DFT results

SiO2 on Si0.75Ge0.25(001) strained to Si, Si atom (bonded to 3 Si at 2.38 to 2.41 Å; 0.0 Å from the defect's centre; 0.5 Å into the Si0.75Ge0.25 from the interface) at a Si dangling bond (backed by three Si) (charge -1; 0.5 Å into the Si0.75Ge0.25 from the interface) in a stack; HSE06 (remark: one small model of the interface; the alloy is an ordered stand-in); intrinsic-atomic-orbital (IAO) charge of Si (ground state): -0.29 e
tetragonal rutile SnO2, vanadium-on-Sn substitution, global-minimum configuration found for each charge state; DD-r²SCAN (remark: not checked against measurements); relaxation volume (charge -1, Fermi level at the valence band top): -2.2 Å³; relaxation volume (charge -1, Fermi level at the conduction band bottom): -10.8 Å³
cubic Y2O3, (Al_{Y}–Hf_{Y}) defect complex, charge -1, on the Y site with 6 O at 2.25 to 2.33 Å and the Y site with 6 O at 2.28 Å, atom: O with 1 Hf at 1.97 Å and 2 Y at 2.20 to 2.29 Å, 2.0 Å from the defect; HSE06 ΔSCF on r²SCAN geometries (remark: such values missed their lab check); core-level O 1s binding-energy shift (relative to the perfect crystal): -0.75 eV
fluorinated monoclinic HfO2(-111) with 18.3 × 10¹⁴ F atoms/cm², one impact of a neutral 25 eV Ar atom, θ = 55°, impact parameters 1.61 Å to F at 1.2 Å above the top and 1.79 Å to F at 0.3 Å above the top, T = 0 K, depth z positive into the slab from the highest host atom, z < 0 above it; r²SCAN molecular dynamics (remark: one trajectory, not a mean); depth of the projectile (at 36.9 fs): -1.83 Å; depth of the projectile (at 43.4 fs): -1.55 Å; depth of the projectile (at 53.5 fs): -1.28 Å; depth of the projectile (at 83.9 fs): -1.51 Å; depth of the projectile (at 113.8 fs): -2.57 Å; depth of the projectile (at 137.8 fs): -3.82 Å
CoSi (space group P213, #198), one Cl atom captured by the Co monovacancy, Cl coordinated by 5 Si and 2 Co, vacancy formation energy included, Cl referenced to Cl2 gas and removed Co to elemental Co; r²SCAN+rVV10 on rescaled r²SCAN geometries (remark: not checked against measurements); solution energy (without zero-point energy): 6.35 eV; solution energy (with zero-point energy from r2SCAN): 6.38 eV
complexation of [Co(H2O)6]³⁺ by C10H12N2O8⁴⁻ in aqueous solution, forming [Co(C10H12N2O8)]⁻ and releasing 6 H2O, ligand, in any protonation state: ethylenediaminetetraacetate; ωB97M-V/SMD//B3LYP-D4 with no outer waters (remark: this method missed its lab check; the method's mean absolute error on like measurements is 9.3 log units); log10 of the binding constant at 25 °C: 86.9; standard Gibbs energy of reaction at 25 °C: -495.8 kJ/mol
zinc-blende GaAs (space group F-43m, #216), (B_{Ga}–H_{i}) defect complex, charge 0, spin 1/2, about C3v symmetry, nucleus: As with 4 Ga at 2.44 to 2.46 Å, 3.74 Å from the atom with the most spin, mean of 3 alike; HSE06 (remark: the isotropic part lacks core polarization; in a test radical the isotropic part was over 25% off the all-electron value); principal ⁷⁵As hyperfine value (smallest in size): 40.3 MHz; principal ⁷⁵As hyperfine value (middle in size): 42.1 MHz; principal ⁷⁵As hyperfine value (largest in size): 68.9 MHz
α-quartz SiO2 (space group P3221, #154), (N_{O}–Sn_{Si}) defect complex, global-minimum configuration found for each charge state; HSE06 (remark: not checked against measurements); relaxation volume (charge 0): 15.5 Å³
Pb-doped InGaZnO4 (R3m, 11.1% of Ga sites substituted, 1.4×10²¹ cm⁻³), gallium and zinc occupying different crystal layers, neutral dopant superlattice, r2SCAN cell parameters of the undoped host, SOC excluded; LAK on r²SCAN geometries (remark: not checked against measurements; its carriers are neither clearly free nor bound); calculated mean energy of the majority-spin impurity band in the gap (above the valence band edge): 1.40 eV; calculated bottom of the majority-spin impurity band in the gap (above the valence band edge): 0.98 eV; calculated top of the majority-spin impurity band in the gap (above the valence band edge): 1.50 eV; filling of the majority-spin impurity band in the gap: 96 %; share on Pb of the majority-spin impurity band in the gap: 33 %; share on Pb's neighbors of the majority-spin impurity band in the gap: 48 %
reaction of adsorbed CH3CH2OH with adsorbed F to give adsorbed CH3CH2O and adsorbed HF on Ru(0001) pre-covered with 11.8 F atoms per nm², 1.02 nm² surface supercell; harmonic transition-state theory on optB88-vdW//rev-vdW-DF2 (remark: the same calculation in rev-vdW-DF2 missed its lab check on clean surfaces' barriers); log10 of the forward rate constant in s⁻¹ (200 °C, per site at unit coverages): 0.4; log10 of the forward rate constant in s⁻¹ (300 °C, per site at unit coverages): 2.6; log10 of the forward rate constant in s⁻¹ (400 °C, per site at unit coverages): 4.2
Mo48N12O40 in amorphous form, melt-quench model; PBEsol (remark: a learned potential made the glass); shortest distance from N to the nearest N: 2.54 Å; shortest distance from N to the nearest O: 2.36 Å; shortest distance from N to the nearest Mo: 1.88 Å; shortest distance from O to the nearest O: 2.34 Å; shortest distance from O to the nearest Mo: 1.77 Å; shortest distance from Mo to the nearest Mo: 2.19 Å
H/Si(110) (initially one H atop each surface Si) with 1.6 × 10¹⁴ cm⁻² of added HF, recoil ejection of SiHF2 from the surface, 1.25 nm² cell, 0 K, initial velocity along the outward normal given to the whole SiHF2 unit, which is anchored by 1 Si-Si bond and whose Si sits 0.91 Å below the top atom; r2SCAN; length of its Si-Si bond to the surface (before the kick): 2.35 Å; Si-H bond length within the group (before the kick): 1.47 Å; mean Si-F bond length within the group (before the kick): 1.60 Å; total Bader charge of the group (before the kick): -0.22 e
m-ZrO2, (Hf_{Zr}–Ti_{Zr}) defect complex, charge -1, spin 1/2, about C1 symmetry, nucleus: Hf with 7 O at 2.07 to 2.26 Å, part of the defect, 3.43 Å from the atom with the most spin; HSE06 (remark: hardly checked against measurements for such a metal; the isotropic part lacks core polarization); principal ¹⁷⁷Hf hyperfine value (smallest in size): -0.21 MHz; principal ¹⁷⁷Hf hyperfine value (middle in size): -0.37 MHz; principal ¹⁷⁷Hf hyperfine value (largest in size): -0.42 MHz
AlSc (space group Pm-3m, #221), Cr diffusion via vacancies, occupying the Al lattice site, associated with a missing Al atom; PBEsol on r²SCAN geometries (remark: the same calculation in r2SCAN missed its lab check; the whole cell distorts, so it may depend on the cell's size; an upper bound); activation energy of diffusion at a fixed vacancy concentration: 2.74 eV
4H-SiC (space group P63mc, #186), As-on-Si substitution paired with a vanadium-on-Si substitution, 4H polytype, charge 0, spin 1, on the hexagonal site of Si and the quasi-cubic site of Si, about Cs symmetry, nucleus: Si with 4 C at 1.85 to 1.90 Å, 3.02 Å from the atom with the most spin, mean of 2 alike; DD-PBE0 on HSE06 geometries (remark: the isotropic part lacks core polarization); isotropic ²⁹Si hyperfine coupling a: -19.3 MHz; axial ²⁹Si hyperfine coupling b (A∥ = a + 2b): -0.95 MHz
periclase (MgO), (Sc_{Mg}–Ti_{Mg}) defect complex, charge 0, spin 3/2, about C2v symmetry, nucleus: O with 5 Mg at 2.09 to 2.14 Å and 1 Sc at 2.13 Å, 3.55 Å from the atom with the most spin, mean of 2 alike; PBEsol on HSE06 geometries; isotropic ¹⁷O hyperfine coupling a: -0.81 MHz; axial ¹⁷O hyperfine coupling b (A∥ = a + 2b): -0.63 MHz; quadrupole coupling eQVzz/h of ¹⁷O: 0.52 MHz; net spin on the atom (in its Voronoi cell): 0.021 electrons
a 4-layer stack of GaS in AbbA BccB CbbC BaaB stacking, sites lettered from the bottom, anions in capitals; r²SCAN+rVV10 (remark: not checked against measurements); share of the conduction band minimum on layer 1 from the bottom: 10 %; share of the conduction band minimum on layer 2 from the bottom: 42 %; share of the conduction band minimum on layer 3 from the bottom: 39 %; share of the conduction band minimum on layer 4 from the bottom: 9 %
amorphous In-Ga-O with In:Ga = 3:1, In atom (bonded to 6 O at 2.12 to 2.38 Å), defect-free, melt-quenched sample 5; r2SCAN (remark: such values missed their lab check, which had only other elements; a learned potential made the glass); quadrupole coupling C_Q of ¹¹⁵In: -176 MHz; field-gradient asymmetry η: 0.43
atomic N adsorbed on Ir(111) precovered with 1.9 (EtCp) per nm², 1.61 nm² cell; rev-vdW-DF2 (remark: this method missed its lab check on clean surfaces); formation energy (against NH3(g) and H2(g)): 0.61 eV
reaction SiH2Cl2* → SiH2Cl* + Cl* on Si-terminated IrSi(011) (axes b < a < c) precovered with 2.5 CH2CHCH2 per nm², 1.57 nm² surface supercell; rev-vdW-DF2 (remark: this method missed its lab check on clean surfaces' barriers; DFT didn't follow the whole path); activation barrier from the adsorbed reactant: 0.43 eV; reverse activation barrier from the separately adsorbed products: 1.97 eV; energy of the transition state relative to the gas-phase reactant: 0.06 eV
reaction Co(iPr-amd)2* → Co(CH3CH(CH3)NC(CH2)NCH(CH3)CH3)(iPr-amd)* + H* on Co/Si-terminated CoSi2(110), iPr-amd: N,N'-diisopropylacetamidinate; RPBE//rev-vdW-DF2 (remark: may be bound too weakly, as this method favours another spin; the barrier may be far too high, as the path may not begin at the reactant's lowest pose); energy of the transition state relative to the gas-phase reactant: 1.74 eV
isolated Co adatom on Cu(100) whose top layer contains Bi at a fraction of 1/4; r²SCAN+rVV10 (remark: this method missed its lab check on metal adatoms; the added element's arrangement is assumed; one such structure, met by chance); adsorption energy from the free atom, once it has entered or rearranged the surface: -4.185 eV
amorphous In-Ga-Zn-O (In:Ga:Zn = 2:1:3), In atom (bonded to 6 O; 3.71 Å from the defect) at an O vacancy holding two H (charge 0; as two H on metals; the missing O was bonded to 2 In and 2 Zn; nearest metals In at 2.2 Å, In at 2.2 Å, Zn at 2.4 Å, Zn at 3.1 Å and Zn at 3.1 Å); LAK on r²SCAN geometries (remark: such values missed their lab check, which had only other elements; a learned potential made the glass; the sign means little, as η is near 1); quadrupole coupling C_Q of ¹¹⁵In: -228 MHz
Co (space group Fm-3m, #225), adsorbed N* on the (111) facet, bulk-terminated stepped (332) surface, B-type close-packed step with a triangular microfacet, 11.3 Å terraces, N at the step, one per 7.3 Å of step length, coordinated to 1 Co on the terrace, 1 at the step edge and 2 at the step foot; PBEsol; magnetic moment of N: 0.1 μB
one Re atom on free-standing 1H-MoS2 single layer with one column of S (upper and lower) substituted by O; rev-vdW-DF2 on r²SCAN+rVV10 geometries (remark: the same calculation in r2SCAN+rVV10 missed its lab check); binding energy (at its deepest site, against the free atom, positive if bound): 3.64 eV; energy relative to the free atom (at the transition state for passing through): -0.50 eV; energy relative to an adatom on the pristine sheet (at its deepest site): -1.77 eV; energy relative to an adatom on the pristine sheet (at the transition state for passing through): 1.36 eV
P-4m2 InAlP2 doped with 1.4×10²¹ cm⁻³ Si (12.5% of the Al sites), ordered alloy, periodic dopants in charge state q = 0, undoped lattice parameters from r2SCAN, w/o SOC; TASK on r²SCAN geometries (remark: not checked against measurements); band velocity relative to the undoped band's (corrected for the array's band folding, at the Fermi surface): 0.92; spectral weight kept by the unfolded band (at the Fermi surface): 91 %; share of the band on Si (at the Fermi surface): 8.7 %; share of the band on the replaced atom before doping (at the Fermi surface): 2.3 %
GaSb (space group F-43m, #216), Sb knock-on, PKA bonded to 4 Ga, 144-atom supercell, T = 0 K, recoil about 3° off [111] and 68° from the direction to a bonded neighbor, impact parameter 2.3 Å with the Ga atom 4.5 Å ahead; r²SCAN molecular dynamics (remark: not checked against measurements; may depend on what counts as a vacant site); threshold displacement energy (for a Frenkel pair, not necessarily of the struck atom): 13.7 eV
fluorine transfer from adsorbed HfF4 to the Si-terminated HfSi(210) surface (b < c < a setting) to form adsorbed HfF3; rev-vdW-DF2; Hf-F distance in the transition state (breaking bond): 3.46 Å; magnitude of the transition state's imaginary frequency (rigid slab): 13 cm-1; net Bader charge on the adsorbate in the transition state: -0.50 e; zero-point correction to the forward barrier: -0.01 eV
wurtzite AlN (space group P63mc, #186), (Mg_{Al}–Sc_{Al}) defect complex, charge 0, spin 1/2, about Cs symmetry, nucleus: N with 3 Al at 1.90 to 1.91 Å and 1 Mg at 2.21 Å, with the most spin; HSE06; principal ¹⁴N hyperfine value (smallest in size): -14.1 MHz; principal ¹⁴N hyperfine value (middle in size): -14.1 MHz; principal ¹⁴N hyperfine value (largest in size): 78.1 MHz; core-polarization part of the isotropic ¹⁴N hyperfine coupling: -30.6 MHz
reaction Ni(CH2CHCH2)(Cp)* → Ni(cyclo[CCHCHCHCH])(CH2CHCH2)* + H* on Si-terminated NiSi2(111) precovered with 5.2 H per nm², 1.15 nm² surface supercell; harmonic transition-state theory on RPBE//rev-vdW-DF2 (remark: DFT didn't follow the whole path; may be too fast, as any rise to the separated fragments isn't counted); log10 of the forward rate constant in s⁻¹ (200 °C): 4.4; log10 of the forward rate constant in s⁻¹ (300 °C): 6.1; log10 of the forward rate constant in s⁻¹ (400 °C): 7.2; log10 of the reaction probability per collision from the gas (300 °C, if the layer doesn't block it): -11.4
the aqueous cleavage of the Si-N bond of Si(NH2)2F-NHSiH3 (a cluster model of silicon nitride) by H3PO4 with H3O⁺, 3 further explicit waters, etchant at 1 mol/L, its parts already together, associative path; PBE0-D3(BJ)/SMD//B3LYP-D4 (remark: this method missed its lab check); Gibbs energy of the fourth transition state relative to the separated reactants (H transfer, 25 °C): -77.4 kJ/mol; Gibbs energy of the sixth transition state relative to the separated reactants (Si-N breaks, 25 °C): -78.2 kJ/mol
Mo (space group Im-3m, #229), C_i-O_i defect pair, pair at 2.64 Å in a cell of 108 lattice sites, bridged by 2 host atoms, 6 Mo in the first shell of C, 4 in that of O; PBEsol on rescaled r²SCAN geometries (remark: not checked against measurements; the interaction reaches far, so further shells and periodic images may matter); binding energy (positive if they attract): 0.376 eV